Simulation summary

[HSE06 on r2SCAN geometries] InGaZnO₄ (amorphous, quench rate = 3 K/ps), metal atom (of those within 4 Å) whose 1s level changes most at interstitial H (charge +1) (remark: such values missed their lab check, which had only other elements; a learned potential made the glass; some sites include a lasting rearrangement of the glass): average absolute ¹¹⁵In quadrupole coupling constant C_Q over 18 sites occupied by In = 268 MHz, smallest absolute ¹¹⁵In quadrupole coupling constant C_Q among 18 sites where the atom is In = 147 MHz, maximum magnitude of the ¹¹⁵In quadrupolar coupling constant C_Q over 18 In sites = 379 MHz, standard deviation (1σ) of the magnitude of the ¹¹⁵In quadrupolar coupling constant C_Q over 18 In sites = 63 MHz, average magnitude of C_Q = e²qQ/h for ¹¹⁵In over the 9 sites with In–O coordination number 5 = 293 MHz, average magnitude of C_Q = e²qQ/h for ¹¹⁵In over the 9 sites with In–O coordination number 6 = 244 MHz